monoclinic O6SnSr2Zr (space group C2/m) | SOGGA11 | electron band mass 0.53 mₑ
monoclinic C10H2I2O2S2 (space group C2/c) | rVV10 | formation energy -0.1 eV per atom
trigonal Ba2CN2H2 (space group P-3m1) | r²SCAN | electron band mass 1.01 mₑ
Lu3Zn4Si2 (space group P-62m) | GGA-PBEsol (remark: without LO-TO splitting) | highest phonon wavenumber at q = 0 (without LO–TO splitting) 320 1/cm
tetragonal Mo3RuV4 (space group P4/mmm) | GGA-PBEsol | spectral reflectance at 589 nm 63.36 % | real part of the complex refractive index at 589 nm 3.820 | Im(ñ) at 589 nm 4.298 | real part of the complex refractive index at 193 nm 0.761 | Im(ñ) at 193 nm 2.865
ZrTi3Pd4In2Sb2 (space group C2) | r²SCAN | volume per atom 20 Å^3/atom
UIn3 (space group Pm-3m) | SevenNet-0 (machine-learned potential) | K0 68 GPa
monoclinic C14H10 (space group P2_1), at a pressure of 1.5 GPa | r²SCAN+D3(BJ) | maximum distance from C to its first-shell neighbors 1.446 Å | relative volume variation -9.067 %